Computed values

SevenNet-l3i5 (machine-learned potential) predicts that LiTi<sub>2</sub>Ir<sub>3</sub> (space group P4/mmm, No. 123) has an atomic volume of 14.4 Å³/atom. MACE-MPA-0 (machine-learned potential) predicts that Ti2Tl (space group I4/mmm) (remark: without LO-TO splitting) has a top zone-centre optical mode of 215 cm^-1. mBEEF predicts that PdNi<sub>2</sub>InSb (space group P3m1, No. 156) has a DOS within ~0.2 eV of E<sub>F</sub> of 0.495 states/eV per atom. r2SCAN predicts that GaAl2BP4 (space group R3m) (remark: doubtful) has an average high-frequency dielectric constant of 8.636 and a long-wavelength index of refraction (isotropic average) of 2.939. r2SCAN predicts that BaCuSn<sub>3</sub> (space group I4mm, No. 107) ((100) plane strained biaxially by -0.5%) has an atomic volume of 26.8 Å³/atom. PBEsol gives TaAlN (space group P4/nmm) (remark: without LO-TO splitting) a top zone-centre optical mode of 635 cm^-1. PBEsol gives MgLaPt<sub>2</sub>P<sub>2</sub> (space group P-3m1, No. 164) (using the MgLaNi<sub>2</sub>P<sub>2</sub> cell parameters) a DOS within ~0.2 eV of E<sub>F</sub> of 0.362 states/eV per atom. HSE06 gives InCuSb (space group F-43m) (remark: without LO-TO splitting) a top zone-centre optical mode of 120 cm^-1. HSE06 predicts that LiNbRhTl (space group F-43m, No. 216) has a calculated E<sub>g</sub>^dir of 1.441 eV and a harmonic mean of the directional hole effective masses of 0.343 m₀. SevenNet-0 (machine-learned potential) predicts that YInV<sub>2</sub>O<sub>8</sub> (space group I-4, No. 82) has a Hill-averaged shear modulus G<sub>H</sub> of 36.90 GPa, a VRH Young's modulus of 101.6 GPa, an elastic stiffness constant C<sub>11</sub> of 217.6 GPa, an elastic stiffness constant C<sub>12</sub> of 121.0 GPa, an elastic stiffness constant C<sub>13</sub> of 102.3 GPa and an elastic stiffness constant C<sub>33</sub> of 167.9 GPa. PBEsol predicts that wurtzite cadmium(II) selenide (space group P6<sub>3</sub>mc, No. 186) (under 0.5 GPa) has a calculated E<sub>g</sub>^dir of 0.558 eV. In the lab, CdSe (wurtzite, P63mc) at ambient pressure shows a band gap of 1.73 eV. HSE06 gives NaLiO (space group F-43m, No. 216) a formation energy from the elements of -1.43 eV/atom.